Within r²SCAN on HSE06 geometries, Si on Hf's site next to interstitial O in HfZrO4 [Pc] (polar orthorhombic phase, Hf and Zr in alternate (001) planes, charge +1, spin 1/2, about C1 symmetry, nucleus: Zr with 7 O at 2.03 to 2.31 Å, 2.91 Å from the atom with the most spin) (remark: this charge is never the stable one; the isotropic part lacks core polarization; in a test radical the isotropic part was over 25% off the all-electron value) is found to have an axial ⁹¹Zr hyperfine coupling b (A∥ = a + 2b) of -1.74 MHz. A N(O)-Cl(O) pair in m-zirconium(IV) oxide (charge +1, spin 1/2, on the O site with 3 Zr at a mean 2.09 Å and the O site with 3 Zr at a mean 2.09 Å, about C1 symmetry, nucleus: Zr with 6 O at 2.06 to 2.30 Å and 1 N at 2.16 Å, 2.16 Å from the atom with the most spin) was studied in DD-PBE0 on HSE06 geometries (remark: this charge is never the stable one; the isotropic part lacks core polarization), where its axial ⁹¹Zr hyperfine coupling b (A∥ = a + 2b) equals -1.81 MHz. A Zr(Hf)-C(O) pair in baddeleyite-type hafnium(IV) oxide (charge +1, spin 1/2, on the O site with 3 Hf at a mean 2.08 Å, about C1 symmetry, nucleus: Zr with 6 O at 2.08 to 2.22 Å and 1 C at 2.14 Å, part of the defect, 2.14 Å from the atom with the most spin) was studied in PBEsol on HSE06 geometries (remark: the isotropic part lacks core polarization), where its axial ⁹¹Zr hyperfine coupling b (A∥ = a + 2b) equals -2.44 MHz. Zr on Al's site next to a vacancy of N in wurtzite AlN [P63mc] (charge +1, spin 1/2, about Cs symmetry, nucleus: Zr with 4 N at 2.04 to 2.79 Å, part of the defect and with the most spin) was studied in PBEsol on HSE06 geometries (remark: hardly checked against measurements for such a metal; the orbital term is left out, and may be large; the isotropic part lacks core polarization), where its axial ⁹¹Zr hyperfine coupling b (A∥ = a + 2b) equals 16.3 MHz. Al(Si) in zircon-type ZrSiO4 (charge 0, spin 1/2, about Cs symmetry, nucleus: Zr with 8 O at 2.10 to 2.36 Å, 2.36 Å from the atom with the most spin) was studied in r²SCAN on HSE06 geometries (remark: a lower, rearranged state exists; the isotropic part lacks core polarization; in a test radical the isotropic part was over 25% off the all-electron value), where its axial ⁹¹Zr hyperfine coupling b (A∥ = a + 2b) equals 0.42 MHz.